Simulation summary

compound	space group	system	method	remark	result
MgZn2N2	P-3m1	Zn on N's site	HSE06 hybrid DFT	further charges may be stable	ε(3+/2+) − Ev 1.08 eV; Ec − ε(3+/2+) 0.37 eV; ε(2+/1+) − Ev 1.25 eV; Ec − ε(2+/1+) 0.20 eV
spinel ZnIn2O4	Fd-3m	indium-on-zinc antisite defect	DD-RSH-CAM	-	ε(1+/0) − Ev 4.15 eV; Ec − ε(1+/0) 0.03 eV
ZnTe	-	nitrogen at the tellurium position neighboring phosphorus at the tellurium position	r2SCAN meta-GGA	the host may rearrange around N_Te–P_Te(+2)	ε(2+/2−) − Ev 0.08 eV
rhombohedral Y6MoO12	R-3	yttrium vacancy	HSE06 hybrid DFT	-	ε(2+/1+) − Ev 1.19 eV; Ec − ε(2+/1+) 2.67 eV; ε(1+/3−) − Ev 1.73 eV; Ec − ε(1+/3−) 2.12 eV
spinel CdSc2Se4	-	zirconium at the scandium position	HSE06 hybrid DFT	-	ε(1+/0) − Ev 1.34 eV; Ec − ε(1+/0) 0.01 eV
tetragonal In2TeSe4	I4/m	antimony at the tellurium position	DD-RSH-CAM	-	ε(1+/0) − Ev 1.22 eV; Ec − ε(1+/0) 0.97 eV; ε(0/1−) − Ev 1.83 eV; Ec − ε(0/1−) 0.36 eV
tetragonal ZrGeO4	I4_1/a	zirconium vacancy	r2SCAN with HSE06 band edges	further charges may be stable	ε(3+/1+) − Ev 1.04 eV; Ec − ε(3+/1+) 4.74 eV; ε(1+/0) − Ev 1.32 eV; Ec − ε(1+/0) 4.46 eV; ε(0/4−) − Ev 1.85 eV; Ec − ε(0/4−) 3.93 eV
tetragonal Ba4SrO5	I4/m	lanthanum at the barium position	HSE06 hybrid DFT	-	ε(1+/0) − Ev 3.49 eV; Ec − ε(1+/0) 0.00 eV